Simulation summary

r2SCAN+rVV10 predicts that C10H18I2O4Sn [C2/c] has a 2p orbital population per C atom (occupied states) of 2.9, an occupied C 2p band centre relative to the VBM of -5.08 eV, a 2p orbital population per O atom (occupied states) of 4.4, an occupied O 2p band centre relative to the VBM of -4.76 eV, a 5p orbital population per I atom (occupied states) of 5.4 and an occupied I 5p band centre relative to the VBM of -0.66 eV.
r²SCAN predicts that Ti3TaCo4 [R-3m] has a 3d orbital population per Ti atom (occupied states) of 2.9, a barycentre of the filled part of the Ti 3d band referenced to the Fermi energy of -2.29 eV, a 5d orbital population per Ta atom (occupied states) of 4.2, a barycentre of the filled part of the Ta 5d band referenced to the Fermi energy of -2.77 eV, a 3d orbital population per Co atom (occupied states) of 7.8 and a barycentre of the filled part of the Co 3d band referenced to the Fermi energy of -2.69 eV.
r2SCAN+rVV10 gives Ba4Cr2US9 [P321] a 5p orbital population per Ba atom (occupied states) of 6.0, an occupied Ba 5p band centre relative to the VBM of -12.89 eV, a 3d orbital population per Cr atom (occupied states) of 4.7, an occupied Cr 3d band centre relative to the VBM of -2.62 eV, a 6d orbital population per U atom (occupied states) of 2.5 and a 5f orbital population per U atom (occupied states) of 2.9.
r²SCAN predicts that SrPbBi2TiNb2O12 [I4mm] has a 2p orbital population per O atom (occupied states) of 4.9 and an occupied O 2p band centre relative to the VBM of -2.76 eV.
r²SCAN predicts that Cs2CrUO6(IO3)2 [P2_1/c] has a 5p orbital population per Cs atom (occupied states) of 6.0, an occupied Cs 5p band centre relative to the VBM of -5.79 eV, a 3d orbital population per Cr atom (occupied states) of 3.9, an occupied Cr 3d band centre relative to the VBM of -3.80 eV, a 6d orbital population per U atom (occupied states) of 1.7 and an occupied U 6d band centre relative to the VBM of -3.50 eV.
r²SCAN predicts that Ba3CaRu2O9 [P6_3/mmc] has a 5p orbital population per Ba atom (occupied states) of 5.9, an occupied Ba 5p band centre relative to the VBM of -11.53 eV, a 4d orbital population per Ru atom (occupied states) of 5.6, an occupied Ru 4d band centre relative to the VBM of -4.22 eV, a 2p orbital population per O atom (occupied states) of 5.1 and an occupied O 2p band centre relative to the VBM of -2.70 eV.
r²SCAN gives MgCu3Al2 [P4/mmm] a 3d orbital population per Cu atom (occupied states) of 9.8, a barycentre of the filled part of the Cu 3d band referenced to the Fermi energy of -4.12 eV, a 3p orbital population per Al atom (occupied states) of 2.7 and a barycentre of the filled part of the Al 3p band referenced to the Fermi energy of -4.51 eV.
r2SCAN+rVV10 predicts that C11H8Br2N4 [Cc] has a 2p orbital population per C atom (occupied states) of 2.6, an occupied C 2p band centre relative to the VBM of -5.58 eV, a 1s orbital population per H atom (occupied states) of 0.6, an occupied H 1s band centre relative to the VBM of -6.67 eV, a 2p orbital population per N atom (occupied states) of 3.7 and an occupied N 2p band centre relative to the VBM of -4.51 eV.
r²SCAN gives MgPtNbO6 [P4_2nm] a 5d orbital population per Pt atom (occupied states) of 7.3, a barycentre of the filled part of the Pt 5d band referenced to the Fermi energy of -4.37 eV, a 4d orbital population per Nb atom (occupied states) of 2.5, a barycentre of the filled part of the Nb 4d band referenced to the Fermi energy of -4.24 eV, a 2p orbital population per O atom (occupied states) of 4.9 and a barycentre of the filled part of the O 2p band referenced to the Fermi energy of -3.17 eV.
r2SCAN+rVV10 predicts that BeIBr [Ima2] has a 5p orbital population per I atom (occupied states) of 5.1, an occupied I 5p band centre relative to the VBM of -1.32 eV, a 4p orbital population per Br atom (occupied states) of 5.2 and an occupied Br 4p band centre relative to the VBM of -2.46 eV.
r²SCAN predicts that YCoAl11 [C2/m] has a 4d orbital population per Y atom (occupied states) of 2.3, a barycentre of the filled part of the Y 4d band referenced to the Fermi energy of -2.65 eV, a 3d orbital population per Co atom (occupied states) of 8.1, a barycentre of the filled part of the Co 3d band referenced to the Fermi energy of -2.04 eV, a 3p orbital population per Al atom (occupied states) of 2.1 and a barycentre of the filled part of the Al 3p band referenced to the Fermi energy of -4.42 eV.
r²SCAN predicts that Sr2Mn3Bi2O2 [I4/mmm] has a 2p orbital population per O atom (occupied states) of 5.3 and a barycentre of the filled part of the O 2p band referenced to the Fermi energy of -4.66 eV.
r²SCAN gives BaTa2O6 [P4/mmm] a 5p orbital population per Ba atom (occupied states) of 5.9, an occupied Ba 5p band centre relative to the VBM of -9.84 eV, a 5d orbital population per Ta atom (occupied states) of 2.3, an occupied Ta 5d band centre relative to the VBM of -3.69 eV, a 2p orbital population per O atom (occupied states) of 5.0 and an occupied O 2p band centre relative to the VBM of -2.28 eV.
r2SCAN+rVV10 gives C18H12CrN3O2 [P-1] a 2p orbital population per N atom (occupied states) of 3.4, an occupied N 2p band centre relative to the VBM of -4.38 eV, a 1s orbital population per H atom (occupied states) of 0.7, an occupied H 1s band centre relative to the VBM of -6.42 eV, a 3d orbital population per Cr atom (occupied states) of 4.2 and an occupied Cr 3d band centre relative to the VBM of -2.91 eV.
r²SCAN gives MgPdAg [Cm] a 4d orbital population per Pd atom (occupied states) of 9.6, a barycentre of the filled part of the Pd 4d band referenced to the Fermi energy of -2.85 eV, a 4d orbital population per Ag atom (occupied states) of 9.9 and a barycentre of the filled part of the Ag 4d band referenced to the Fermi energy of -5.20 eV.
r²SCAN gives NiCu [I4_1/amd] a 3d orbital population per Ni atom (occupied states) of 8.9, a barycentre of the filled part of the Ni 3d band referenced to the Fermi energy of -1.82 eV, a 3d orbital population per Cu atom (occupied states) of 9.8 and a barycentre of the filled part of the Cu 3d band referenced to the Fermi energy of -3.07 eV.